Computed values

At the r2SCAN level, Tl2PbO4 in Fd-3m shows a depth of the self-trapped electron's level of 1.17 eV and an electron self-trapping energy of 0.28 eV.

At the r2SCAN level, Li4Ag4Au in I4/mmm shows a volume of 16 Å³ per atom.